Computed values

formula & symmetry & theory & formation energy [eV/atom] \\
\hline
TlAlPAs & P3m1 & GGA-PBEsol & -0.10 \\
Rb₂InBr₅ & P4/mmm & SOGGA11 & -1.27 \\